Computed values

At the r²SCAN+rVV10 level, amorphous Ge22Sb10Se39Te29 (remark: a learned potential made the glass) shows a density of 4.894 g/cm³, a Young's modulus of 17.3 GPa, a mean coordination of 2.59, a mean bond length of 2.555 Å and a formation energy of -0.104 eV/atom. According to r²SCAN with HSE06's shift, melt-quenched amorphous In0.59Ge0.28Zn0.13Ox (remark: a learned potential made the glass) has a refractive index at 633 nm of 2.024. According to r²SCAN with HSE06's shift, amorphous Si71Al17Na12 oxide (remark: a learned potential made the glass) has a theoretical Tauc gap of 6.74 eV and a refractive index at 633 nm of 1.491. According to r²SCAN+rVV10, melt-quenched amorphous Ga0.52Sn0.29Si0.19Ox (remark: a learned potential made the glass) has a density of 5.009 g/cm³, a Young's modulus of 107 GPa, a mean coordination of the cations of 4.83, a mean bond length of 1.911 Å and a formation energy of -2.08 eV/atom. According to r²SCAN with HSE06's shift, amorphous Al79Hf21 oxide (remark: a learned potential made the glass) has a theoretical Tauc gap of 6.01 eV and a refractive index at 633 nm of 1.777. At the r2SCAN meta-GGA level, melt-quenched amorphous Si-Al-Ca-O-N (cation ratio Si:Al:Ca = 68:26:6, N/(N+O) = 0.45) (remark: a learned potential made the glass) shows a static dielectric constant of 7.36. According to a learned potential, amorphous Si51Mg33Y16 oxide has a density of 3.055 g/cm³, a number density of 76.88 atoms/nm³ and a mean coordination of the cations of 4.693. According to r²SCAN with HSE06's shift, melt-quenched amorphous Ge–Sb–Te–Se (28 at.% Ge, 24 at.% Sb, 20 at.% Te and 28 at.% Se) (remark: a learned potential made the glass; this method failed a lab check: Tauc gap, between like materials) has a theoretical Tauc gap of 0.648 eV. According to r²SCAN with HSE06's shift, amorphous Zn35Sn30In20Si15 oxide (remark: a learned potential made the glass) has a refractive index at 633 nm of 1.962. According to r²SCAN with HSE06's shift, melt-quenched amorphous SiBaOx (Si:Ba = 94:6) (remark: a learned potential made the glass) has a theoretical Tauc gap of 7.07 eV and a refractive index at 633 nm of 1.504. According to r²SCAN+rVV10, melt-quenched amorphous tin indium gallium oxide (Sn0.58In0.24Ga0.18O1.79) (remark: a learned potential made the glass) has a density of 6.398 g/cm³, a Young's modulus of 116 GPa, a mean coordination of the cations of 5.61, a mean bond length of 2.067 Å and a formation energy of -1.79 eV/atom. According to r²SCAN+rVV10, melt-quenched amorphous HfTiTeOx (Hf:Ti:Te = 50:25:25) (remark: a learned potential made the glass) has a density of 7.001 g/cm³, a Young's modulus of 108 GPa, a mean coordination of the cations of 5.53, a mean bond length of 2.036 Å and a formation energy of -2.96 eV/atom.